Q: What does r²SCAN give for Nb4TiCN4 in P-6m2, No. 187?
A: The density is 7.521 g/cm³, the mean nearest-neighbor separation is 2.208 angstrom, the unit-cell parameter a is 2.965 angstrom, the lattice constant c is 14.14 angstrom and the ⟨d_NN⟩ (Ti site, 6-fold coordination) is 2.183 angstrom.

Task: estimate the r²SCAN result for GaBr2I in P6_3/mmc, No. 194 (remark: without LO-TO splitting).
Answer: highest Γ-point phonon frequency 198 cm⁻¹

Q: What does optB88-vdW give for La2PdIrIn4 in Amm2, No. 38?
A: The formation enthalpy is -0.59 eV/atom.

Task: estimate the MS-B86bl result for Ta4InGeN2 in P-6m2, No. 187.
Answer: theoretical band gap E_g 0.00 eV

Task: estimate the r²SCAN result for Al3InSi2O10 in Pnn2.
Answer: formation enthalpy -2.93 eV/atom

Task: estimate the SOGGA result for ordered Ba0.5Sr0.5Ta2O6 in P2/m, No. 10.
Answer: volume per atom 13.4 Å³ per atom

Task: estimate the r²SCAN result for Rh2ZnAl in Fm-3m, No. 225 (remark: without LO-TO splitting).
Answer: highest Γ-point phonon frequency 304 cm⁻¹

Task: estimate the r2SCAN+D3(BJ) result for ordered AlSCl0.5Br0.5 in Cm, No. 8.
Answer: volume per atom 25.0 Å³ per atom

Task: estimate the PBEsol result for ScLu3Zr2 in P-62m.
Answer: formation enthalpy 0.03 eV/atom

Q: What does HSE06 give for ordered Ga0.8Al0.2P0.6As0.4 in R3m, No. 160?
A: The theoretical band gap E_g is 2.04 eV.

Q: What does PBEsol give for AlPS2TeSe in P1?
A: The volume per atom is 25.5 Å³ per atom.

Q: What does r²SCAN give for Ni2In3 in P-3m1, No. 164 (+1.6% uniaxial strain along [11-20], other dimensions held) (remark: without LO-TO splitting)?
A: The highest Γ-point phonon frequency is 206 cm⁻¹.

Q: What does HSE06 give for Hg2TeSe in P-4m2?
A: The theoretical band gap E_g is 0.00 eV.

Q: What does AM05 give for VPdS2 in P-6m2, No. 187?
A: The formation enthalpy is -0.79 eV/atom.

Task: estimate the AM05 result for Ti2AlC in R-3m.
Answer: volume per atom 13.7 Å³ per atom

Task: estimate the PET-OMat-S (machine-learned potential) result for D019 Fe3Ga (remark: without LO-TO splitting).
Answer: highest Γ-point phonon frequency 282 cm⁻¹

Q: What does HSE06 give for L12 CrPd3 (+2.25% shear strain between [110] and [001]) (remark: not the ground state; without LO-TO splitting)?
A: The highest Γ-point phonon frequency is 227 cm⁻¹.

Task: estimate the PET-OMat-S (machine-learned potential) result for Ba2FeTaO6 in Fm-3m, No. 225 (remark: not the ground state).
Answer: volume per atom 13.8 Å³ per atom

Q: What does PBEsol give for ordered SrMgAg2Al0.5In1.5 in Cm, No. 8?
A: The formation enthalpy is -0.28 eV/atom.

Task: estimate the PBEsol result for MgCuInSn in P3m1.
Answer: density of states within about 0.2 eV of the Fermi energy 0.275 states/eV per atom, G_Hill 30.49 GPa, E_Hill 77.79 GPa, second-order elastic constant C11 94.31 GPa, second-order elastic constant C12 38.43 GPa and second-order elastic constant C13 33.35 GPa

Task: estimate the PBEsol result for HfAuAg2 in I4/mmm.
Answer: density of states within about 0.2 eV of the Fermi energy 0.525 states/eV per atom, Fermi-surface average of v_F 4.675 10⁵ m/s, G_Hill 44.77 GPa, E_Hill 122.1 GPa, second-order elastic constant C11 187.6 GPa and second-order elastic constant C12 143.2 GPa

Q: What does PET-MAD-S 1.6 (machine-learned potential) give for bcc Ta (+2.25% shear strain between [110] and [001])?
A: The E_strained − E_unstrained is 1.167 meV/atom and the shear stress σ_s is 1.012 GPa.

Q: What does AM05 give for HfWTi2Si4 in Pm, No. 6?
A: The density of states within about 0.2 eV of the Fermi energy is 0.516 states/eV per atom.

Task: estimate the LDA result for Rb2CdGeS4 in I-4.
Answer: volume per atom 26.4 Å³ per atom

Task: estimate the r²SCAN result for LiGeNO in Pmmn, No. 59.
Answer: static dielectric constant ε_0 21.0

Q: What does HSE06 give for BaScSe2F in P4/mmm, No. 123?
A: The theoretical band gap E_g is 1.81 eV.

Q: What does r²SCAN give for ScIn2N3 in Immm (remark: without LO-TO splitting)?
A: The highest Γ-point phonon frequency is 534 cm⁻¹.

Task: estimate the PBEsol result for Hf4GeC2P in P-6m2, No. 187.
Answer: formation enthalpy -1.04 eV/atom

Q: What does PET-MAD-S 1.6+D3(BJ) (machine-learned potential) give for 2H-WS2 in P63/mmc?
A: The frequency of the lowest Γ-point optical mode (negative values denote imaginary frequencies) is 28.31 cm⁻¹.

Q: What does PBEsol give for Ag4TeS7 in P1 (+1.2% biaxial strain in the (001) plane) (remark: without LO-TO splitting)?
A: The highest Γ-point phonon frequency is 418 cm⁻¹.

Task: estimate the vdW-DF2 result for Cd2MgS2Te in Imm2, No. 44.
Answer: theoretical lowest direct band-gap energy E_dir 0.512 eV

Q: What does r²SCAN give for Ta4W in R-3m, No. 166 (-4.5% uniaxial strain along [11-20])?
A: The frequency of the lowest Γ-point optical mode (negative values denote imaginary frequencies) is 127.3 cm⁻¹.